Calculated properties

With PBEsol (partly with r2SCAN force constants) + T-matrix and Boltzmann transport, we obtain for B on C's site in 4H-SiC (P63mc) (4H polytype, quasi-cubic (k) C site, neutral, 1 unpaired electron, averaged over directions) (remark: the same calculation in r2SCAN missed its lab check; leaves out scattering by the defect's spin or reorientation; rough, as its electronic state depends on the k-points; the force constants are rough; sensitive to a small gap between the defect's levels) a critical defect density n_c for a 10% loss of lattice thermal conductivity (LTC) at room temperature of 9.4e+18 cm⁻³ and a critical defect density n_c for a 50% loss of lattice thermal conductivity (LTC) at room temperature of 1.3e+20 cm⁻³.